{"compound": "Pd₂RhSn", "space_group": "#123", "method": "r²SCAN", "resistivity times mean free path along worst axis [×10⁻¹⁶ Ω m²]": 10.6}
{"compound": "In₆AsO₁₂", "space_group": "#148", "method": "r²SCAN", "resistivity times mean free path along worst axis [×10⁻¹⁶ Ω m²]": 114, "spin polarisation of current [%]": -99}
{"compound": "LaY₃Ni₈", "space_group": "#160", "method": "r²SCAN", "resistivity times mean free path along worst axis [×10⁻¹⁶ Ω m²]": 28.8}
{"compound": "ScBi₂", "space_group": "#139", "method": "r²SCAN+rVV10", "resistivity times mean free path along worst axis [×10⁻¹⁶ Ω m²]": 26.2}
{"compound": "Mo₂GeC", "space_group": "#194", "method": "r²SCAN", "resistivity times mean free path along worst axis [×10⁻¹⁶ Ω m²]": 11.4}
{"compound": "SrCuAs₂", "space_group": "#63", "method": "r²SCAN", "resistivity times mean free path along worst axis [×10⁻¹⁶ Ω m²]": 162}
{"compound": "MgPd₁₄Pt", "space_group": "#123", "method": "r²SCAN", "resistivity times mean free path along worst axis [×10⁻¹⁶ Ω m²]": 9.55, "spin polarisation of current [%]": 0.0}
{"compound": "Ba₃Pd₃Pt", "space_group": "#12", "method": "r²SCAN", "resistivity times mean free path along worst axis [×10⁻¹⁶ Ω m²]": 69.3}
{"compound": "Y₂Au₃Al₄Si", "space_group": "#115", "method": "r²SCAN", "resistivity times mean free path along worst axis [×10⁻¹⁶ Ω m²]": 28.0}
{"compound": "CaSnSb", "space_group": "#63", "method": "r²SCAN+rVV10", "resistivity times mean free path along worst axis [×10⁻¹⁶ Ω m²]": 17.4}
{"compound": "Ta₂GeB", "space_group": "#194", "method": "r²SCAN", "resistivity times mean free path along worst axis [×10⁻¹⁶ Ω m²]": 18.7}
{"compound": "Zr6ZnC4", "space_group": "Cmcm", "method": "r²SCAN", "resistivity times mean free path along worst axis [×10⁻¹⁶ Ω m²]": 40.2}